Computed values

compound  system  functional  remark  log10 reaction rate (s⁻¹ per free site, from gas, 1 Torr, 25 °C)  log10 reaction rate (s⁻¹ per free site, from gas, 1 Torr, 250 °C)  log10 reaction rate (s⁻¹ per free site, from gas, 1 Torr, 600 °C)  log10 of the rate constant in s⁻¹ for reaction from the adsorbed state at 25 °C  log10 of the rate constant in s⁻¹ for reaction from the adsorbed state at 250 °C
a-SiO2 with 2.1 OSiMe3/nm² and 2.1 OH/nm²  etch step (*O)3Si(OH) + HCl(g) → (*O)3SiCl + H2O(g) (HCl replacing OH), Si site with initial Si-O bond lengths of 1.60, 1.61, 1.62 and 1.65 Å, cleavage of the 1.62 Å bond, 1.45 nm² surface cell  transition-state theory on HSE06-D3(BJ)//r²SCAN+rVV10 with a ωB97M-V cluster correction  r2SCAN+rVV10 missed its lab check on barriers; one patch of a glass that a learned potential made; one site of one small amorphous model  -17.2  -8.9  -4.4  -10.9  -1.0